Mn5(SO4)(OH)8 (P-1) by r2SCAN+U => hole mass (at 18° from [111]) 12 m_e, hole mass (at 10° from [11−1]) 32 m_e